First-principles data

Task: estimate the RPBE at r2SCAN's lattice result for the Si–vacancy complex ($\mathrm{Si_{In}}$–$\mathrm{V_{P}}$) in indium phosphide InP (charge 0, Cs symmetry, local vibrational mode: the 3rd highest of 6) (remark: may lie within the host's longitudinal optical band).
Answer: harmonic wavenumber (64-site cell, one k-point) 347 cm-1

Q: What does r2SCAN+rVV10 give for the band of the antisymmetric C-H stretch of CH3 bonded to C (4 modes per cell) at the reacting site after the step O-H* + SiMe3(NEt2) → O-SiMe2(NEt2)* + CH4 on α-cristobalite SiO$_{2}$(101) slab bearing 4.9 single silanols (≡Si-OH) per square nanometer of surface (cell covering 1.6 square nanometres) (remark: such values missed their lab check in r2SCAN+rVV10; the product may have lower forms)?
A: The harmonic wavenumber (intensity-weighted mean) is 3101 cm-1, the anharmonic wavenumber (Morse estimate) is 2973 cm-1 and the harmonic wavenumber with D in place of H is 2296 cm-1.

Task: estimate the DFT (PBEsol) result for the band of the antisymmetric N-H stretch of NH2 bonded to Mo (mixed with the antisymmetric N-H stretch of weakly hydrogen-bonded NH2 bonded to Si; one mode per cell) at the reacting site after the step N-MoF5* + NH3 → N-MoF4(NH2)* + HF (earlier: MoF6 binds at N-H and loses F as HF; one surface proton had also moved) on β-Si3N4(0001) with 6.0 NH2 and 6.0 NH per nm² (1.5 nm² cell) (remark: such values missed their lab check in r2SCAN+rVV10; the product may have lower forms).
Answer: harmonic wavenumber 3535 cm-1

Q: What does DFT (PBEsol) give for the band of the Hf-O stretch of O bonded to three Hf (mixed with the antisymmetric Hf-O stretch of OH bonded to two Hf; antisymmetric Hf-O stretch of O bonded to three Hf; the higher in wavenumber of 2 such; one mode per cell) at the reacting site after the step O-H* + O-HfCl3* → (O)2HfCl2* + HCl (earlier: HfCl4 binds at O-H and loses Cl as HCl; one surface proton had also moved) on hydroxylated (001)-oriented monoclinic HfO$_{2}$ surface with 7.6 × 10¹⁴ bridging OH/cm² (cell covering 1.1 square nanometres) (remark: such values missed their lab check in r2SCAN+rVV10; the product may have lower forms; less sure, as it couples to atoms that were held)?
A: The harmonic wavenumber is 434 cm-1.

Q: What does rev-vdW-DF2 give for the band of the bend of OH bonded to Ga (the higher in wavenumber of 2 such; one mode per cell) at the reacting site before the step O-H* + TiCl4 → O-TiCl3* + HCl on a-InGaZnO$_{4}$ with 6.9 surface OH sites per nm² (cell covering 1.2 square nanometres) (remark: such values missed their lab check in r2SCAN+rVV10; one small patch, and a learned potential made the glass)?
A: The harmonic wavenumber is 872 cm-1.

Q: What does r2SCAN+rVV10 give for a gain peak (mostly the C-O stretch of O bonded to C and two Mo; the lower in wavenumber of 2 such) in the infrared difference spectrum (after less before, reacting groups only, field normal to the surface, 20 cm-1 line width) of the step CoCp(CO)2 → Co(C5H5)(CO)* + CO* on clean Mo(110) surface (cell covering 1.1 square nanometres) (remark: such values missed their lab check in r2SCAN+rVV10; the product may have lower forms)?
A: The harmonic wavenumber is 1120 cm-1.

Q: What does DFT (PBEsol) give for the band of the bend of CH bonded to two C and Ru (mixed with the C-C stretch of CH bonded to two C and Ru; the 2nd highest in wavenumber of 7 such; 2 modes per cell) at the reacting site after the step RuCp2 → Ru(C5H5)* + C5H5* on O/Ru(0001) at θ = 1/4 ML, hcp hollow sites, (2×2) (cell covering 1.0 square nanometres) (remark: such values missed their lab check in r2SCAN+rVV10; the product may have lower forms)?
A: The harmonic wavenumber (intensity-weighted mean) is 1338 cm-1.

Q: What does r2SCAN+rVV10 give for the band of the Rh-C stretch of CH3 bonded to Al and Rh (one mode per cell) at the reacting site before the step Cl* + AlMe2* → AlMe2Cl (earlier: AlMe2Cl monomer dissociates at its bond to Cl) on clean Rh(111) surface (cell covering 1.0 square nanometres) (remark: such values missed their lab check in r2SCAN+rVV10)?
A: The harmonic wavenumber is 441 cm-1 and the harmonic wavenumber with D in place of H is 406 cm-1.